Simulation summary

1. PdSe2 (No. 205), tin incorporated on the palladium sublattice, 1-in-8 replacement: PET-OMat-S (machine-learned potential) substitution energy 0.61 eV
2. NbSe2 (No. 194), iridium incorporated on the niobium sublattice (site 2 of 2), 1-in-12 replacement: optB86b-vdW (remark: doubtful: it includes the strain energy of another functional's geometry) substitution energy 1.95 eV
3. BaCuO2 (P4/mmm), F substituting for O, 1 in 16: hybrid DFT (HSE06) (remark: doubtful) substitution energy -2.39 eV
4. Sc8As3PSe4 (No. 166), chlorine incorporated on the selenium sublattice (site 1 of 2), 1-in-8 replacement: rVV10 (remark: doubtful: it includes the strain energy of another functional's geometry) substitution energy 0.22 eV
5. Sc4InAlN6 (No. 25), antimony incorporated on the nitrogen sublattice (site 1 of 6), 1-in-24 replacement: DFT (r2SCAN) substitution energy 7.46 eV
6. Sr2Pt5Ag5 (No. 47), gold incorporated on the platinum sublattice (next to 5 Ag and 3 Pt), 1-in-10 replacement: DFT-PBEsol substitution energy -0.04 eV
7. 6R-TaS2, nickel incorporated on the tantalum sublattice (site 2 of 2), 1-in-8 replacement: vdW-DF-cx (remark: doubtful: it includes the strain energy of another functional's geometry) substitution energy 3.13 eV
8. TiAlN (No. 119), chromium incorporated on the titanium sublattice, 1-in-10 replacement: DFT-PBEsol substitution energy 1.19 eV
9. NiCo2Se4 (I41/amd), Sb substituting for Se, 1 in 16: DFT-PBEsol substitution energy 0.68 eV
10. WMo2Cr (No. 99), rhenium incorporated on the tungsten sublattice, 1-in-8 replacement: DFT (LDA) (remark: doubtful: it includes the strain energy of another functional's geometry) substitution energy 0.09 eV
11. Y4GeBi2Te (No. 10), arsenic incorporated on the tellurium sublattice, 1-in-4 replacement: PET-MAD-S 1.6 (machine-learned potential) substitution energy -0.04 eV
12. SnS2 (No. 166), tantalum incorporated on the tin sublattice (site 2 of 2), 1-in-12 replacement: HSE06+D3(BJ) (remark: doubtful: it includes the strain energy of another functional's geometry) substitution energy -1.09 eV
13. OsSi (No. 221), copper incorporated on the osmium sublattice, 1-in-16 replacement: hybrid DFT (HSE06) substitution energy 2.64 eV
14. ordered Cd0.25Hg0.75S (No. 31), gold incorporated on the cadmium sublattice, 1-in-4 replacement: PET-OMat-S (machine-learned potential) substitution energy 1.93 eV
15. YRh6Si4 (No. 187), palladium incorporated on the rhodium sublattice (4-fold site), 1-in-18 replacement: DFT-PBEsol substitution energy 0.11 eV
16. MoZn6 (No. 225), gold incorporated on the zinc sublattice, 1-in-24 replacement: DFT-PBEsol substitution energy 0.31 eV